According to r²SCAN, LiGaH$_{4}$ in Imma, no. 74 has a net magnetic moment μ of 0.00 μB per atom.